Calculated properties

r²SCAN+rVV10 with HSE06 band edges predicts that rhombohedral Al$_2$O$_3$(0001) on a rhombohedral Bi$_2$Se$_3$(0001) substrate has a valence offset (film less substrate) of -1.49 eV.

r²SCAN+rVV10 with HSE06 band edges predicts that hexagonal MoTe$_2$(0001) on a trigonal Ge$_2$Sb$_2$Te$_5$(0001) substrate has a valence offset (film less substrate) of -0.60 eV and a conduction offset (film less substrate) of 0.27 eV.

r²SCAN+rVV10 with HSE06 band edges predicts that tetragonal ZnSiAs$_2$(110) on a cubic CuBr(110) substrate (remark: this method missed its lab check) has a valence offset (film less substrate) of 0.51 eV and a conduction offset (film less substrate) of 0.02 eV.

r²SCAN+rVV10 with HSE06 band edges predicts that rhombohedral SnSb$_2$Te$_4$(0001) on a β-ZrMo$_2$O$_8$(20$\bar{1}$) substrate has a valence offset (film less substrate) of 3.78 eV and a conduction offset (film less substrate) of -0.33 eV.

r²SCAN+rVV10 with HSE06 band edges gives perovskite GdScO$_3$(100) on a β-Ba$_2$TiO$_4$(10$\bar{1}$) substrate (remark: 4f levels left out) a valence offset (film less substrate) of 0.21 eV and a conduction offset (film less substrate) of 0.73 eV.

r²SCAN+rVV10 with HSE06 band edges predicts that tetragonal ZrO$_2$(100) on a hexagonal AlN(11$\bar{2}$0) substrate has a valence offset (film less substrate) of -1.68 eV and a conduction offset (film less substrate) of -1.63 eV.

r²SCAN+rVV10 with HSE06 band edges gives tetragonal HgCdTe$_2$(100) [zincblende (110)] on a mullite-type Bi$_2$Al$_4$O$_9$(100) substrate a valence offset (film less substrate) of 0.69 eV and a conduction offset (film less substrate) of -2.74 eV.

r²SCAN+rVV10 with HSE06 band edges predicts that chalcopyrite MgGeAs$_2$(100) on a hexagonal MoTe$_2$(0001) substrate has a valence offset (film less substrate) of 0.56 eV and a conduction offset (film less substrate) of 0.87 eV.

r²SCAN+rVV10 with HSE06 band edges predicts that I4/mcm SrS2(112) on Pm-3m BaZrO3(110) has a valence offset (film less substrate) of 3.04 eV and a conduction offset (film less substrate) of 0.73 eV.

r²SCAN+rVV10 predicts that tetragonal ZnSiAs$_2$(110) on a tetragonal CuAlSe$_2$(110) substrate (remark: not checked against measurements) has a valence offset (film less substrate) of 0.18 eV and a conduction offset (film less substrate) of -0.02 eV.

r²SCAN+rVV10 with HSE06 band edges predicts that Pmc21 AlInN2(010) [wurtzite (10-10)] on P63mc GaN(10-10) has a valence offset (film less substrate) of 0.01 eV and a conduction offset (film less substrate) of -0.67 eV.

r²SCAN+rVV10 with HSE06 band edges predicts that tetragonal HgCdTe$_2$(001) [zincblende (100)] on a trigonal La$_2$O$_3$(0001) substrate has a valence offset (film less substrate) of 1.76 eV and a conduction offset (film less substrate) of -3.08 eV.

r²SCAN+rVV10 with dielectric-dependent hybrid r²SCAN band edges gives tetragonal ZnSiAs$_2$(110) on a tetragonal Ga$_2$AsP(100) [zincblende (110)] substrate (remark: not checked against measurements) a valence offset (film less substrate) of 0.07 eV and a conduction offset (film less substrate) of -0.01 eV.

r²SCAN+rVV10 with HSE06 band edges predicts that Amm2 BaTiO3(100) on P42/nmc HfO2(001) has a valence offset (film less substrate) of 0.81 eV and a conduction offset (film less substrate) of -1.98 eV.

r²SCAN+rVV10 with HSE06 band edges predicts that cubic Sc$_2$O$_3$(100) on an orthorhombic Si$_2$CN$_4$(100) substrate has a valence offset (film less substrate) of -0.91 eV and a conduction offset (film less substrate) of -1.00 eV.

r²SCAN+rVV10 predicts that tetragonal ZnSiAs$_2$(100) on a tetragonal AlInP$_2$(001) [zincblende (100)] substrate, fit 4 (remark: not checked against measurements) has a valence offset (film less substrate) of 0.52 eV and a conduction offset (film less substrate) of 0.05 eV.

r²SCAN+rVV10 with HSE06 band edges predicts that monoclinic ZrSe$_3$(001) on a tetragonal ZnGeP$_2$(110) substrate has a valence offset (film less substrate) of -0.52 eV and a conduction offset (film less substrate) of -1.44 eV.

HSE gives cubic Ge(110) on a tetragonal AlInP$_2$(112) [zincblende (110)] substrate, fit 2 (remark: not checked against measurements) a valence offset (film less substrate) of 1.19 eV and a conduction offset (film less substrate) of -0.28 eV.

HSE gives tetragonal CdGeAs$_2$(110) on a tetragonal CdSnP$_2$(110) substrate (remark: not checked against measurements) a valence offset (film less substrate) of 0.37 eV and a conduction offset (film less substrate) of -0.37 eV.

r²SCAN+rVV10 with HSE06 band edges gives rhombohedral B$_6$As(10$\bar{1}$1) on a tetragonal AlInAs$_2$(112) [zincblende (110)] substrate a valence offset (film less substrate) of -0.63 eV and a conduction offset (film less substrate) of 1.37 eV.

r²SCAN+rVV10 with HSE06 band edges gives cubic Cs$_2$TeCl$_6$(110) on a tetragonal InGaAs$_2$(100) [zincblende (110)] substrate a valence offset (film less substrate) of -2.59 eV and a conduction offset (film less substrate) of 0.04 eV.

r²SCAN+rVV10 with HSE06 band edges gives trigonal SrZn$_2$As$_2$(0001) on a rhombohedral RbErS$_2$(0001) substrate (remark: 4f levels left out) a valence offset (film less substrate) of -0.78 eV and a conduction offset (film less substrate) of -2.86 eV.

r²SCAN+rVV10 with HSE06 band edges predicts that Fd-3m Si(111) on F-43m BAs(110) has a valence offset (film less substrate) of 0.16 eV and a conduction offset (film less substrate) of -0.48 eV.

r²SCAN+rVV10 with HSE06 band edges gives orthorhombic Zn$_2$SnO$_4$(101) [spinel (111)] on a trigonal CaMg$_2$N$_2$(0001) substrate a valence offset (film less substrate) of -2.45 eV and a conduction offset (film less substrate) of -2.94 eV.